When PtS2O8 (C2/m) is calculated with HSE06+D3(BJ), the computed widest gap near the Fermi level is 3.591 eV and the computed gap between filled and empty levels is 3.591 eV.

When Cl on the O site (Cl_O) (site 3 of 5) in VBiSrO5 (P-1) (1 out of 20) is calculated with DD-r2SCANH (remark: doubtful), the computed widest gap near the Fermi level is 2.684 eV.

When S on the O site (S_O) (site 1 of 2) in Mn3B2O6 (Pnnm) (1 out of 24) is calculated with B3LYP (remark: not the ground state), the computed widest gap near the Fermi level is 3.650 eV, the computed gap between filled and empty levels is 3.650 eV, the net spin moment of the cell is 60 μB and the largest spin moment on one atom is 4.446 μB.

We ran r2SCAN on I on the S site (I_S) (next to 2 Hg, 1 Mg and 1 Zn) in ZnHg2Mg2S5 (Cm) (1 out of 15) and found that its computed widest gap near the Fermi level is 1.535 eV and its computed gap between filled and empty levels is 0.000 eV.